Calculated properties

With PBE0-D3(BJ)/SMD//B3LYP-D4, we obtain for aq. HO2⁻ oxidation of Ga(OH)2(H2O)-PH2 (Ga-P bond, cluster model for GaP) (3 further explicit waters, etchant at 1 mol/L, an alternative to the lowest path found, multistep oxidation) (remark: this method missed its lab check; the metal has fewer neighbors than in many solids, so may react far more easily than its film; the metal may hold too few waters; ωB97M-V's barriers on metals are below measured ones) a Gibbs free energy of activation ΔG‡ at 25 °C for the greatest climb from the reactants or any previously reached minimum of 104.3 kJ mol⁻¹.